Computed values

Formula & Symmetry & Case & Functional & Result \\
\hline
titanium monocarbide (TiC) & Fm-3m & Be diffusing by the vacancy mechanism, substitutional on the C site, paired with V_C & r²SCAN & Bader charge of Be (at the transition state) 0.21 e; magnetic moment of Be (at the transition state) 0 μB; relaxation volume (at the transition state) 11.9 Å³; shortest Be-C distance (at the transition state) 1.70 Å \\
tungsten (W) & Im-3m & substitutional Be dopant & r²SCAN & Bader charge of Be 1.03 e; magnetic moment of Be 0 μB; relaxation volume -4.4 Å³; shortest Be-W distance 2.74 Å \\
dimolybdenum carbide (Mo2C) & Pbcn & Be diffusing by the vacancy mechanism, Mo-site substitution plus Mo vacancy, a < c < b cell convention & r²SCAN & Bader charge of Be (at the transition state) 1.62 e; magnetic moment of Be (at the transition state) 0.01 μB; relaxation volume (at the transition state) -10.2 Å³; shortest Be-C distance (at the transition state) 1.84 Å \\
nickel monoaluminide (NiAl) & Pm-3m & Be diffusing by the vacancy mechanism, substitutional on the Al site, paired with V_Al & r²SCAN & Bader charge of Be (at the transition state) 1.43 e; magnetic moment of Be (at the transition state) 0 μB; relaxation volume (at the transition state) -5.5 Å³; shortest Be-Ni distance (at the transition state) 2.36 Å; shortest Be-Al distance (at the transition state) 2.80 Å \\
titanium silicocarbide (Ti3SiC2) & P63/mmc & Si-site Be & r²SCAN & Bader charge of Be -0.30 e; magnetic moment of Be 0 μB; relaxation volume -0.1 Å³; shortest Be-Ti distance 2.71 Å; shortest Be-Si distance 2.91 Å \\